Computed values

crystal & space group & functional & permittivity at 633 nm (ε1) & permittivity at 633 nm (ε2) \\
\hline
ordered Ta2.5Nb0.5Mn2 & P4/mmm & DFT (r2SCAN) & 9.8 & 31 \\
YNi2Al2 & I4/mmm & DFT (r2SCAN) & -6.6 & 11 \\
PdSnAs2 & C2/m & DFT (r2SCAN) & 0.27 & 24 \\
Mg3ZrPd4 & P4/mmm & DFT (r2SCAN) & -8.2 & 10 \\
platinum digermanide & P-1 & DFT (r2SCAN) & 4.2 & 24 \\
Pd3Cu2Au8 & P2/m & DFT (r2SCAN) & -8.3 & 15 \\
Ta4Nb3Pd & P4/mmm & DFT (r2SCAN) & -8.4 & 20 \\
tetragonal LaC2 & I4/mmm & DFT (r2SCAN) & -4.4 & 0.81 \\
Ca3Mg2In3 & Immm & DFT (r2SCAN) & -7.6 & 24 \\
Pd6Sn2P & P-62m & DFT (r2SCAN) & -4.5 & 29 \\
CoRhPt2 & Cmmm & DFT (r2SCAN) & -22 & 28 \\
La4P3Cl & Cmmm & r2SCAN+rVV10 & 5.5 & 3.1 \\
BaRhZnIn2 & P4/mmm & DFT (r2SCAN) & 8.2 & 17 \\
YbPt2Si2 & I4/mmm & DFT (r2SCAN) & -7.7 & 12 \\
Ra2SrN2 & P-3m1 & r2SCAN+rVV10 & 1.1 & 9.6 \\
HfRhSn & P-62m & DFT (r2SCAN) & 17 & 20 \\
TaZn5 & Cmmm & DFT (r2SCAN) & 6.5 & 21 \\
ScMgInGa & Pmmm & DFT (r2SCAN) & -4.9 & 34 \\
La3Pt2Au4 & C2/m & DFT (r2SCAN) & 0.08 & 10 \\
Au3Cd & Pm-3m & DFT (r2SCAN) & -11 & 4.9 \\
Ba3PtAu2 & Cmmm & DFT (r2SCAN) & 5.4 & 6.0 \\
HfZrNiSi2 & C2/m & DFT (r2SCAN) & 3.6 & 22 \\
TiTa3In2C2 & P3m1 & DFT (r2SCAN) & 4.9 & 17 \\
Ta2Cr3Al & R-3m & DFT (r2SCAN) & 2.1 & 31 \\